DFT results

Formula  Symmetry  Case  Functional  Formation energy [eV]
Ti$_{4}$N$_{3}$  No. 139  neutral N vacancy (VN) (site 1 of 2), supercell of 35 atoms, under titanium-rich conditions  DFT (r2SCAN)  0.21